Crystal  Space group  System  Theory  Remark  Result  experimental value
Zr3NbCo8  R3m  (11-26) surface  DFT-r2SCAN  -  surface energy γ 2.38 J/m2  -
Ta3WS8 (tantalum tungsten sulfide)  Imm2  -  r²SCAN+rVV10  -  theoretical density 7.13 g cm⁻³; decomposition energy (negative if stable) 7 meV per atom; DOS at the Fermi level 0.21 per eV per atom  -
hollandite-type KAlTi3O8  Cm  (20-1) surface  DFT-r2SCAN  may be polar  surface energy γ 1.30 J/m2  -
Sc2NiS (scandium nickel sulfide)  R-3m  -  DFT-r2SCAN  -  formation energy per atom -1.12 eV atom⁻¹  -
AgCu2SbTe4  I-4  -  DFT-HSE06  -  mean atomic volume 29.8 Å³/atom  -
dicopper sulfate  Fddd  -  DFT-r2SCAN  -  r2SCAN-calculated ε_inf 3.76  -
rhombohedral copper(I) ferrite  -  -  r²SCAN+U  -  theoretical density 5.50 g cm⁻³; decomposition energy (negative if stable) 12 meV per atom  density 5.52 g/cm³ (delafossite, synthetic)
lithium chloride  P6_3mc  (11-20) surface  r²SCAN+rVV10  -  surface energy γ 0.33 J/m2  -
InTeS  P2_1  temperature: 900, bands: hse06, carriers: electrons, doping: 19  r²SCAN's bands fitted to HSE06's (with spin-orbit coupling)  -  HSE06 band gap of the underlying bands, including spin–orbit coupling 1.23 eV  -
Fe5B2 (iron boride)  C2/c  -  DFT-r2SCAN  -  net magnetization 1.66 μ_B/atom  -
CuHgMn2O6  C2/m  -  HSE06, on the structure from r²SCAN+U, of the electrons alone, at long wavelengths  -  birefringence 0.530; index of refraction 2.206  -
YMoB4 (yttrium molybdenum boride)  Pbam  -  r²SCAN+rVV10  -  bulk modulus 224 GPa  -
ordered Mg0.5Hg0.5Se  Pmn2_1  -  r²SCAN+rVV10  -  formation energy per atom -0.83 eV atom⁻¹  -
Sc-Fe-Ir compound Sc2Fe3Ir  P6_3/mmc  -  DFT-r2SCAN  -  mean atomic volume 15.2 Å³/atom  -
Zr4Ga2S  C2/m  (31-1) surface  DFT-r2SCAN  -  work function Φ 4.00 eV  -
CaMoF6  R-3  -  r²SCAN+U  -  theoretical density 3.18 g cm⁻³; decomposition energy (negative if stable) -29 meV per atom  -